adsorbate-free m-HfO₂(-111), etch step *HfBr + HBr(g) → *HfBr-Br + H (on 1 O) (HBr splitting its H-Br bond; once the site has reacted with 1 HBr), 1.31 nm² surface cell
functional: ωB97M-V//r2SCAN+rVV10
remark: not checked against measurements; the saddle may be that of another motion
activation barrier (from an intermediate): 0.30 eV
transition-state energy (relative to the separated reactants): -0.39 eV

cubic SiC (3C, F-43m) with 3.7% of the carbon atoms replaced by aluminum (1.8×10²¹ cm⁻³), periodic dopants in the neutral charge state, lattice vectors of the r2SCAN-relaxed undoped host, spin-orbit effects omitted
functional: TASK on r2SCAN geometries
remark: not checked against measurements; the valence band edge is ill-defined
calculated mean energy of the lowest majority-spin impurity band in the gap (above the valence band edge): 0.59 eV
calculated bottom of the lowest majority-spin impurity band in the gap (above the valence band edge): 0.10 eV
calculated top of the lowest majority-spin impurity band in the gap (above the valence band edge): 1.65 eV
filling of the lowest majority-spin impurity band in the gap: 100 %
share on Al of the lowest majority-spin impurity band in the gap: 21 %
share on Al's neighbors of the lowest majority-spin impurity band in the gap: 34 %